Simulation summary

r2SCAN+U predicts that bismuth ferrite [Pbam, No. 55] has a formation energy from the elements of -1.51 eV/atom. r2SCAN predicts that Mn(OH)₃·H₂O [Pc, No. 7] has a largest atomic magnetic moment of 3.30 Bohr magnetons, a magnetic polarization J of 0.00 T and a magnetic energy difference ΔE = E_other − E_FM (lowest-energy other order) of -4 meV per magnetic atom. r2SCAN+rVV10 predicts that cesium dichloroiodide [R3̄m, No. 166] has a magnetization M of 0.00 μB/atom. r2SCAN+U predicts that ScCrF₆ [P2₁/c, No. 14] has a cell volume per atom of 13.8 Å³/atom. r2SCAN predicts that LiRh₃Pb₂ [P6/mmm, No. 191] has a magnetization M of 0.00 μB/atom. r2SCAN+rVV10 with independent particles and HSE06's gap, where absorption reaches 1 per μm gives RbLu₂F₇ [Pmmn, No. 59] (gap: HSE06, wavelength: 589, thickness: 500) a threshold energy hν for an absorption coefficient of 1 per micron of 9.51 eV. r2SCAN gives Y6OsCd2 [Immm] a largest atomic magnetic moment of 0.06 Bohr magnetons, a magnetic polarization J of 0.03 T, an absolute value of the spin polarization at E_F of 9 % and a magnetic energy difference ΔE = E_other − E_FM (lowest-energy other order) of 1 meV per magnetic atom. r2SCAN gives Ag3SCl [R32] a formation energy from the elements of -0.30 eV/atom. a learned potential, which relaxed it where DFT didn't predicts that Rb₂PtAs₂ [Cmmm, No. 65] has a volume after relaxation with a machine-learning potential only of 29.21 Å³/atom, an E_form (relaxed and evaluated with an ML potential) of -0.436 eV/atom and an energy above hull after MLIP-only relaxation of 86 meV/atom. r2SCAN gives TlGaCr2O8 [C2/m] a formation energy from the elements of -1.78 eV/atom. r2SCAN gives B2 GdAu a formation energy from the elements of -0.84 eV/atom. r2SCAN predicts that RbMnBiTe [I4/mmm, No. 139] has a cell volume per atom of 34.8 Å³/atom. r2SCAN gives GdC₄ [C2/m, No. 12] a density of 5.88 g/cm^3, an E_coh of 7.05 eV/atom and a N(E_F) of 0.26 per eV per atom. r2SCAN+rVV10 predicts that EuBeSi [P6₃/mmc, No. 194] has a compression modulus of 68 GPa. HSE06 predicts that anorpiment (As2S3) [P-1] has a calculated band-gap energy of 2.67 eV. In experiments on As2S3 (amorphous), the optical gap is 2.32 eV (298 K, Tauc gap). PBE+U predicts that Mn(SO4)(OH) [C2/c] has a magnetization M of 0.00 μB/atom. HSE06 gives tetravanadium heptoxide [P1̄, No. 2] a magnetization M of 0.55 μB/atom. r2SCAN+rVV10 predicts that KCu2TaSe4 [Ama2] has a density of 5.44 g/cm^3, a decomposition energy (negative if stable) of -2 meV/atom and an E_coh of 4.37 eV/atom. r2SCAN+rVV10 gives Cs4MoO4(O2) [C2] a cell volume per atom of 25.3 Å³/atom. r2SCAN+U gives manganese(II) oxide [Pmn2₁, No. 31] a magnetization M of 0.00 μB/atom. HSE06 predicts that Mg₂AlCr₃O₈ [R3̄m, No. 166] has a magnetization M of 0.00 μB/atom. r2SCAN gives YMnPt [Pnma, No. 62] a magnetization M of 0.00 μB/atom. r2SCAN predicts that V₂O₃(OH) [Pm, No. 6] has a density of 4.47 g/cm^3, a decomposition energy (negative if stable) of 17 meV/atom, an E_coh of 5.60 eV/atom and a N(E_F) of 0.32 per eV per atom. r2SCAN+U predicts that Ni₅O₆ [C2/m, No. 12] has a largest atomic magnetic moment of 1.66 Bohr magnetons and a magnetic energy difference ΔE = E_other − E_FM (lowest-energy other order) of -46 meV per magnetic atom.